With rev-vdW-DF2, we obtain for the HCHO adsorbate on the Mo(110) slab with a pre-existing adlayer of 2.3 Cp rings/nm² (1.75 nm² cell) an adsorbate net charge from Bader charge analysis of -1.02 e, a work function shift upon adsorption of 0.09 eV and a maximum harmonic vibrational wavenumber of the adsorbate of 2888 cm⁻¹.